Simulation summary

According to rSCAN, a (0001) film of FeCo2 (about 12 Å thick ({111} on the underlying cubic axes)) has a work function of 5.06 eV.
At the GGA-PBEsol level, a neutral vacancy on the In sublattice (next to 3 As and 1 P) in In3PAs2 [Imm2] (30-site supercell, all Δμ = 0 relative to the elemental phases) shows a defect formation energy of 3.54 eV.
According to GGA-PBE, Hf2TaNbC4 [P2/m] has a density of states within about 0.4 eV of the Fermi level of 0.288 states/eV per atom.
At the LDA (VWN) level, hcp ruthenium(10-10) surface [P6_3/mmc] (film 11.7 angstroms in thickness) (remark: doubtful: it includes the strain energy of another functional's geometry) shows a surface energy of 3.56 J/m².
At the LDA level, HgCdSSe(11-20) surface [R3m] (film 6.5 angstroms in thickness) (remark: doubtful: it includes the strain energy of another functional's geometry) shows a surface energy of 0.46 J/m².
According to r2SCAN+D3(BJ), a 2D slab of In2TeSe [P6_3mc] (2L) (remark: doubtful) has an electron affinity of 4.13 eV.
At the GGA-PBEsol level, the (11-20) surface of ScInN2 [R-3m] (4.9 Å film) shows a work function of 4.00 eV.
According to PET-OMAD-S (machine-learned potential), a neutral Nb-on-Al antisite (next to 8 Al, 3 Nb and 1 Ta) in TaNbAl6 [C2/m] (24-atom cell, from the pure elements) has a defect formation energy of 1.30 eV.